First-principles data

2×1-reconstructed clean Si(001), reaction SiH3Cl(g) → SiH2Cl* + H* (dissociative adsorption; SiH2Cl goes to the Ge atom and H to the Si atom) at neighbouring atoms of two dimers in one row (bare Si and bare Ge), slab model with a 2.36 nm² lateral cell / rev-vdW-DF2//r²SCAN+rVV10 (remark: not checked against measurements) / precursor-state adsorption energy before reaction (negative = bound) -0.46 eV